Task: estimate the Meep, on r2SCAN result for ordered PbZr0.5Ti0.5O3 (space group P4mm) (gap: own, wavelength: 633, pitch: 285, height: 316).
Answer: flat-lens zone efficiency at λ = 633 nm 61 %

Task: estimate the Meep, on r2SCAN with the gap of HSE06 result for CaPbTi2O6 (space group Pmc2_1).
Answer: flat-lens zone efficiency at λ = 633 nm 54.3 %

Task: estimate the Meep, on r2SCAN+rVV10 with the gap of HSE06 result for AgTaWO6 (space group R3).
Answer: flat-lens zone efficiency at λ = 633 nm 51.3 %